DFT results

Task: estimate the optB86b-vdW on r2SCAN geometries result for diffusion of interstitial silicon in cubic NbC (Fm-3m, #225) (remark: not checked against measurements).
Answer: activation energy for migration in three dimensions 2.91 eV and dissolution energy of Si at the rate-limiting saddle point (reference: bulk silicon) 9.05 eV

Q: What does r2SCAN+rVV10 give for nickel substituting for germanium in cristobalite-like GeSe2 (I-42d, #122) (remark: this charge state isn't settled)?
A: The Q_Bader(Ni), q = +1 is 0.53 e and the Q_Bader(Ni), q = 0 is 0.53 e.

Q: What does r2SCAN with half a core hole give for the mean spectrum of 8 random O atoms in amorphous In-Zn oxide (In:Zn = 2:1) (defect-free, quenched sample 8, 1 eV broadening, energy scale calibrated to ZnO's measured peak) (remark: not checked against measurements; a learned potential made the glass)?
A: The O K-edge XANES peak height (absolute cross section, peak 1 of 2) is 0.84 Mb and the maximum cross-section σ_max of O K-edge absorption peak 2 of 2 is 0.93 Mb.

Q: What does LAK on r2SCAN geometries give for an O atom (bonded to 2 In and 1 Ga; 3.55 Å from the defect) at an O vacancy holding one H (charge +1; as H on metal; the missing O was bonded to 1 In, 1 Ga and 1 Zn; nearest metals Ga at 1.8 Å, Zn at 2.0 Å, In at 2.2 Å, In at 3.3 Å and In at 3.7 Å) in amorphous indium gallium zinc oxide with an atomic ratio of In:Ga:Zn = 10:1:1 (remark: such values missed their lab check; a learned potential made the glass; the structure isn't a minimum in HSE06; the sign means little, as η is near 1)?
A: The electric quadrupole coupling constant C_Q of the O-17 nucleus is 3.47 MHz.

Q: What does r2SCAN give for a defect pair of indium at a substitutional site and nickel at an interstitial site in diamond cubic Si (spin state with total moment 0 μB for defect charge +1 and 1 μB for defect charge 0)?
A: The generalised configuration coordinate offset ΔQ between the +1 and 0 charge states is 0.85 amu^½ Å and the maximum ionic displacement between the +1 and 0 charge states is 0.05 Å.

Task: estimate the HSE06 result for a defect pair of zirconium substituting for aluminum and a nitrogen-site vacancy in wurtzite AlN (P6_3mc, #186) (charge 0, spin 1, about Cs symmetry, nucleus: Al with 4 N at 1.88 to 1.90 Å, 3.31 Å from the atom with the most spin, mean of 2 alike) (remark: the isotropic part lacks core polarization).
Answer: ²⁷Al Fermi contact coupling A_iso 4.86 MHz and ²⁷Al anisotropic hyperfine constant b (A∥ = a + 2b) 0.58 MHz

Q: What does r2SCAN on HSE06 geometries give for a defect pair of aluminum substituting for silicon and an oxygen-site vacancy in tetragonal ZrSiO4 (I4_1/amd, #141) (charge +2, spin 1/2, about C1 symmetry, nucleus: O with 1 Si at 1.62 Å and 2 Zr at 2.18 to 2.28 Å, 2.45 Å from the atom with the most spin)?
A: The ∫(ρ↑ − ρ↓) dV over the atom's Voronoi cell is 0.015 electrons.

Task: estimate the r2SCAN result for a Ga atom (with a share of the trapped electrons; neighbours O at 1.88, 1.93 and 1.95 Å; nearest metal Zn at 2.42 Å; 2.78 Å from the defect) at interstitial H (charge -1; as a hydroxyl; nearest metals Ga at 2.4 Å, Ga at 2.6 Å, Ga at 2.8 Å, Ga at 2.9 Å and Ga at 3.1 Å) in amorphous Ga-Zn-O with Ga:Zn = 2:1 (remark: such values missed their lab check; a learned potential made the glass; metals trap two of the electrons).
Answer: ⁷¹Ga quadrupolar coupling constant C_Q -24.0 MHz and ηQ 0.20

Task: estimate the HSE06 result for hydrogen interstitial (H_i) in amorphous Sn-Zn oxide with Sn:Zn = 1:2 (Δμ = 0 relative to ½H2, EF = CBM, sample 6 with 154 atoms) (remark: a learned potential made the glass; not checked against measurements).
Answer: minimum formation energy among the sites for charge +1 -0.99 eV, formation energy of the charge -1 defect at its most stable site, with only hydrides counted in the -1 state 0.50 eV and ΔEf of OH adjacent to two trapped electrons at its lowest-energy site (q = -1) 0.05 eV

Q: What does optB88-vdW//rev-vdW-DF2 give for AlI3 adsorbed on Al-terminated Al3Ti(110) precovered with 10.0 Cl per nm² (1.4 nm² cell) (remark: the same calculation in rev-vdW-DF2 missed its lab check on clean surfaces; the surface itself rearranges; the layer has a lower arrangement that the search missed; may include a further rebuilding of the surface)?
A: The adsorption energy (negative values indicate binding) is -1.08 eV.

Task: estimate the PBEsol on HSE06 geometries result for scandium substituting for silicon in beta-Si3N4 (charge 0, spin 1/2, about Cs symmetry, nucleus: Si with 4 N at 1.73 to 1.75 Å, 3.33 Å from the atom with the most spin, mean of 4 alike).
Answer: ∫(ρ↑ − ρ↓) dV over the atom's Voronoi cell 0.001 electrons

Q: What does transition-state theory on r2SCAN+rVV10 give for the reaction SiCl3* → SiCl2* + Cl* (further dissociation; following Si2Cl6 → SiCl3* + SiCl3*; the grafted Si is bonded to one O of the surface; SiCl3 = trichlorosilyl) on bare monoclinic HfO2(-111) (1.31 nm² simulation cell) (remark: not checked against measurements)?
A: The log10[k(100 °C)/s⁻¹] is 1.3, the log10[k(200 °C)/s⁻¹] is 3.5, the log10[k(300 °C)/s⁻¹] is 5.0 and the log10[k(400 °C)/s⁻¹] is 6.0.

Task: estimate the RPBE on r2SCAN geometries result for Cd on N's site in NbN (P-6m2) (rich limits set by the pure elements or spontaneous vacancies, ignoring other compounds) (remark: not checked against measurements; a structure wasn't relaxed in its final electronic state).
Answer: dissolution energy of Cd from bulk Cd (Nb-rich) 9.86 eV and dissolution energy of Cd from bulk Cd (N-rich) 11.77 eV

Q: What does r2SCAN+rVV10 give for the reaction Si-Si + H2S → Si-SH + H-Si of one molecule with one Si-Si bond in silicon (amorphous, hydrogenated, 10 at.% H, cell formula H12Si108) (at one 2.35 Å bond selected for its low-energy transition state, attacked Si coordinated to 4 Si, leaving Si to 4 Si at 99°, 104° and 119° to that bond) (remark: a learned potential made the glass; some cells of the glass have a lower form; the highest of 2 saddles)?
A: The transition-state ΔZPE with respect to the free molecule and the bare glass is -0.06 eV.

Task: estimate the r2SCAN result for a Ga atom (bonded to 4 O; 3.90 Å from the defect) at an O vacancy holding one H (charge -1; as H on metal; the missing O was bonded to 1 In and 2 Ga; nearest metals Ga at 1.9 Å, Ga at 1.9 Å, Zn at 3.0 Å, Ga at 3.1 Å and Ga at 3.2 Å) in amorphous indium gallium zinc oxide with an atomic ratio of In:Ga:Zn = 1:2:1 (remark: not checked against measurements; a learned potential made the glass; it may ionize in a larger cell; metals trap two of the electrons, and in HSE06 such forms are almost never as stable as charge +1; includes a lasting rearrangement of the glass; without the cell's charged background, about 0.2 eV higher per unit of positive charge; with the core hole its sign may differ).
Answer: initial-state ΔBE(Ga 1s) vs. the Ga mean in the defect-free film 0.03 eV and Ga 1s BE shift (initial state only, same atom, defective minus pristine) -0.01 eV

Task: estimate the r2SCAN result for an In atom (with a share of the trapped electrons; neighbours O at 2.21, 2.26, 2.27 and 2.44 Å; nearest metal Zn at 2.73 Å; 2.05 Å from the defect) at an O vacancy (charge 0; the missing O was bonded to 2 In and 1 Zn; nearest metals Zn at 1.7 Å, In at 2.1 Å, In at 2.5 Å, Zn at 2.7 Å and In at 3.0 Å) in amorphous In-Zn-O with In:Zn = 5:1 (remark: a learned potential made the glass; it may ionize in a larger cell).
Answer: change in atomic-sphere s occupancy Δns (same atom, with the defect minus without) 0.16

Task: estimate the PBEsol result for the RP-type layered perovskite Ba4Zr3O10 ((001) film, -2% equibiaxial in-plane strain, Cmce phase) (remark: not checked against measurements; the Ruddlesden-Popper cell can't hold tilts that may lower it).
Answer: deformation energy vs. the unstressed lattice 161.0 meV per formula unit and in-plane stress (σxx + σyy)/2 (tensile positive) -4.9 GPa

Q: What does PBEsol give for layered hexagonal (held flat) ZnO with Cd on 8.33% of the cation sites (clamped to the wurtzite phase's (0001) plane at -3% biaxial strain, one quasi-random Zn44Cd4O48 cell) (remark: not checked against measurements)?
A: The energy relative to the wurtzite film is 334.4 meV per formula unit.

Task: estimate the PBEsol on rescaled r2SCAN geometries result for an unsupported nanowire of diameter 0.87 nm with its axis along [2-1-10], made of hexagonal Ti (P6_3/mmc, #194) (10 atoms per unit cell) (remark: not checked against measurements).
Answer: formation energy per atom relative to the parent bulk crystal at 0 K 1.077 eV atom⁻¹ and excess energy normalized by the nominal surface area at 0 K 2.21 J/m²

Q: What does PBEsol give for the band of the symmetric Mo-C stretch of CH2 bonded to C and two Mo (mixed with the skeletal bend at CH2 bonded to C and three Mo; one mode per cell) at the reacting site after the step Et* → CH2=CH2* + H* (earlier: Et is adsorbed alone) on bare molybdenum (110) substrate (slab model with a cell area of 1.1 nm²) (remark: the product may have lower forms)?
A: The average length of the bonds undergoing the stretching vibration is 2.191 Å.

Task: estimate the r2SCAN on HSE06 geometries result for a defect pair of germanium substituting for gallium and zinc substituting for gallium in monoclinic Ga2O3 (charge +1, spin 1/2, on the Ga site with 4 O at a mean 1.84 Å and the Ga site with 4 O at a mean 1.84 Å, about C1 symmetry, nucleus: Ga with 4 O at 1.83 to 1.87 Å, 3.27 Å from the atom with the most spin).
Answer: e²qQ/h for ⁶⁹Ga 19.0 MHz and ∫(ρ↑ − ρ↓) dV over the atom's Voronoi cell -0.003 electrons

Q: What does r2SCAN with a full core hole give for an O atom (of a hydroxyl; neighbours Zn at 2.00 Å (which has 4 O), Zn at 2.06 Å (4 O), Zn at 2.11 Å (4 O); H at 0.987 Å; 0.99 Å from the defect) at interstitial H (charge +1; as a hydroxyl; nearest metals Zn at 2.4 Å, Zn at 2.4 Å, Zn at 2.7 Å, In at 2.8 Å and Ga at 2.9 Å) in low-density a-InGaZnO4 model with ρ = 5.24 g·cm⁻³ (1 eV smearing, energy calibration from the experimental ZnO peak position) (remark: not checked against measurements; a learned potential made the glass; includes a lasting rearrangement of the glass)?
A: The O K-edge XANES peak height (absolute cross section, peak 1 of 3) is 1.19 Mb, the maximum cross-section σ_max of O K-edge absorption peak 2 of 3 is 1.27 Mb and the O K-edge XANES intensity at the top of peak 3 of 3 (as a cross section) is 0.35 Mb.

Task: estimate the r2SCAN+rVV10 result for a vacuum-separated ZrO2 (101) slab containing 8 cation planes and constructed from the non-centrosymmetric orthorhombic structure (space group Pca2_1) (polarization axis c, +1.5% applied biaxial strain, adsorbate-free) (remark: this method missed its lab check; it may have no barrier to the lower form; only metastable).
Answer: expansion (+) or contraction (−) of the 7–8 cation layer spacing relative to bulk (numbering starts at the face the polarization points toward) -7.2 %

Task: estimate the r2SCAN molecular dynamics result for the recoil ejection of Cl from the surface of Cl-modified Cu(110) (11.2 Cl nm⁻² added to the bare surface) (topmost Cl, bonded to 2 Cu atoms of the slab, initial velocity along the outward normal, 0.72 nm² supercell, T = 0 K) (remark: this method missed its lab check on differences between elements' cohesive energies; from the kinematics of one elastic head-on hit from behind, so not a sputtering threshold).
Answer: E_min for He ions to deliver the threshold recoil 12.6 eV, E_min for Ne ions to deliver the threshold recoil 4.98 eV, E_min for Ar ions to deliver the threshold recoil 4.62 eV, E_min for Kr ions to deliver the threshold recoil 5.52 eV, E_min for Xe ions to deliver the threshold recoil 6.88 eV and threshold incident electron energy Eth for knock-on ejection 69.7 keV